DFT results

A substitutional cadmium impurity at the palladium site (Cd$_{Pd}$) (10-fold site) in SnPdSc [P$\bar{6}$2c, No. 190] (on 1 of 12 sublattice sites) was studied in r2SCAN (remark: doubtful: the k-mesh, or the interpolation on it, may be too coarse), where its unit-cell parameter a equals 7.463 Å and its c lattice constant equals 7.348 Å.
The (11$\bar{2}$0) facet of ZrNaS$_{2}$ [R$\bar{3}$m, No. 166] (thickness t = 9.1 Å) was studied in r2SCAN+SOC, where its DOS within ~0.2 eV of E$_{F}$ equals 0.257 states/eV per atom.
The (100) facet of LaMgNO [Pca2$_{1}$, No. 29] (thickness t = 11.4 Å) was studied in AM05, where its ionization energy equals 3.2 eV.
A substitutional phosphorus impurity at the sulfur site (P$_{S}$) (site 2 of 5) in W$_{2}$Nb$_{2}$S$_{5}$Se$_{3}$ [Pm, No. 6] (on 1 of 10 sublattice sites) was studied in r2SCAN+rVV10, where its DOS within ~0.4 eV of E$_{F}$ equals 0.477 states/eV per atom.